* bulk Janus 3R-MoSSe: DFT-LDA (remark: doubtful: it includes the strain energy of another functional's geometry) formation energy -0.90 eV atom⁻¹
* Ti$_{2}$SeS (Pmc2$_{1}$), superlattice with a 1 + 1 repeat: GGA-PBEsol (remark: doubtful: the average over energy may be far from the value at the Fermi level itself, and can even change the other way) D(E) averaged from about 0.4 eV below to about 0.4 eV above E$_{F}$ 0.598 states/eV per atom
* PbSiCSn (Pmn2$_{1}$): SCAN volume 20.4 Å³ per atom
* FeZnSb$_{2}$ (P$\bar{3}$m1): GGA-PBE total magnetic moment per atom 0.26 μ_B/atom
* NbS$_{2}$, two-dimensional (2D) nanosheet: PBE+D2 (remark: doubtful: it includes the strain energy of another functional's geometry) formation energy -1.00 eV atom⁻¹
* CuAuAgIn (P4/mmm), 1 + 1 superlattice: PET-MAD-S 1.6 (machine-learned potential) K$_{0}$ 96 GPa
* Co2NiCu (P2/m): SevenNet-l3i5 (machine-learned potential) volume 11.2 Å³ per atom
* HfZr3C2N2 (Cmmm), 1 + 1 superlattice: MACE-MPA-0 (machine-learned potential) modulus of rigidity (Hill average) 186.6 GPa, aggregate Young's modulus Y (VRH) 454.8 GPa, highest Gamma-point phonon wavenumber of the calculated cell 626.6 cm⁻¹, isotropic Poisson ratio (VRH) 0.218, longitudinal wave velocity of the polycrystalline aggregate 7.843 km/s, S-wave velocity of the polycrystalline material 4.707 km/s
* AlCNi$_{3}$ (Pm$\bar{3}$m): optB88-vdW (remark: doubtful: it includes the strain energy of another functional's geometry) formation energy -0.19 eV atom⁻¹
* HfTiZr$_{2}$N$_{4}$ (Cm), superlattice with a 1 + 1 repeat: optB86b-vdW (remark: doubtful: it includes the strain energy of another functional's geometry) formation energy -1.95 eV atom⁻¹
* ZrWSn$_{2}$S$_{8}$ (C2/m): revPBE D(E) averaged from about 0.4 eV below to about 0.4 eV above E$_{F}$ 0.377 states/eV per atom
* Hf$_{2}$Zr$_{2}$CN$_{3}$ (C2/m), superlattice with a 2 + 2 repeat: r²SCAN D(E) averaged from about 0.4 eV below to about 0.4 eV above E$_{F}$ 0.269 states/eV per atom
* WS$_{2}$, two-dimensional (2D) nanosheet, 180°-twisted bilayer, S-on-S stacking: PET-OMat-S+D3(BJ) (machine-learned potential) binding energy per unit area between the two layers 0.390 J m⁻²
* Y$_{2}$MnNiCo$_{2}$ (Pmna), superlattice with a 2 + 2 repeat: MACE-MPA-0 (machine-learned potential) K$_{0}$ 101 GPa
* LaBiTe2F2 (P3m1), 1 + 1 superlattice: PET-MAD-S 1.6 (machine-learned potential) highest Gamma-point phonon wavenumber of the calculated cell 218.7 cm⁻¹
* Fe$_{2}$CuNi (P4/mmm): GGA-PBEsol total magnetic moment per atom 1.50 μ_B/atom
* ZrTe$_{2}$, two-dimensional (2D) nanosheet, two monolayers in the same orientation, tellurium above zirconium: PBE+D3(BJ) WF 4.86 eV
* GaSe, sheet: HSE calculated E$_{g}$ (direct) 3.070 eV
* BaSrMnWO6 (F-43m, No. 216), 1 + 1 superlattice: GGA-PBEsol D$_{calc}$ 7.072 g cm⁻³, average distance from each atom to its closest neighbor 2.134 Å, length of lattice vector a 8.071 Å, mean separation ⟨d⟩ between barium and its 12 closest neighbors 2.855 Å, mean separation ⟨d⟩ between strontium and its 12 closest neighbors 2.855 Å
* MnFeW$_{2}$Si$_{4}$ (Pmc2$_{1}$), superlattice with a 2 + 2 repeat: MACE-MPA-0 (machine-learned potential) formation energy -0.09 eV atom⁻¹
* Hf6AlSn (Pm-3): r²SCAN D$_{calc}$ 12.03 g cm⁻³, average distance from each atom to its closest neighbor 2.818 Å, length of lattice vector a 5.517 Å, mean separation ⟨d⟩ between hafnium and its 14 closest neighbors 3.206 Å
* 1T-HfSe$_{2}$ (P$\bar{3}$m1): PBE+D3(BJ) volume 24.2 Å³ per atom
* RbSnBr$_{3}$ (Pm$\bar{3}$m): r²SCAN electron effective mass 0.14 m_0
* IrCoSi$_{2}$ (Pmc2$_{1}$): MACE-MPA-0 (machine-learned potential) formation energy -0.61 eV atom⁻¹